Computed values

Within HSE06 on r2SCAN geometries, an In atom (bonded to 6 O; 3.85 Å from the defect) at an O vacancy (charge +2; the missing O was bonded to 3 In and 1 Zn; nearest metals In at 2.2 Å, Zn at 2.3 Å, In at 2.4 Å, In at 2.6 Å and Ga at 3.1 Å) in amorphous InGaZnO4 (remark: such values missed their lab check, which had only other elements; a learned potential made the glass) is found to have a ¹¹⁵In nuclear quadrupole coupling constant (C_Q) of 320 MHz.